Calculated properties

Formula  Space group  Case  Method  Result
TlAgCdS2  P2/c  -  DFT-LDA  electron effective mass 0.40 m_0
WHfSSe2Te  P3m1  -  SCAN+rVV10  theoretical bandgap energy 0.0 eV
NaGeBiTe3  P3m1  +2% uniaxial strain along [0001]  r²SCAN  volume per atom 31 Å^3/atom
ZrIrZn5  P4/mmm  -  GGA-PBEsol  volume per atom 16 Å^3/atom
V2S3Se  P3m1  -  vdW-DF-cx  near-Fermi-level density of states (DOS, window half-width ≈ 0.2 eV) 0.549 states/eV per atom; spin polarisation near the Fermi level -41.07 %; maximum local spin moment 0.814 μB
Sn3Ge3STe5  Cm  -  PET-OMAD-S (machine-learned potential)  wavenumber of the lowest-lying optical phonon at the Brillouin zone centre (negative if imaginary) 33.84 cm^-1
beta-Y2NCl3  -  [010] axis strained uniaxially by +1.2%  r²SCAN  theoretical Eg^dir 3.009 eV
Nb3Zn2  I4/mmm  -  GGA-PBEsol  wavenumber of the lowest-lying optical phonon at the Brillouin zone centre (negative if imaginary) 81.35 cm^-1